Simulation summary

1. C1 S1 Y2 (R3m): DFT-r2SCAN distance to the next valence band 0.00 eV
2. Cr2 O8 Rb1 Sc1 (P-3m1): DFT-r2SCAN gap slope with pressure 5.4 meV/GPa, computed gap slope with log volume -0.15 eV, computed least direct gap slope with log volume -0.15 eV, hydrostatic bulk modulus 28.2 GPa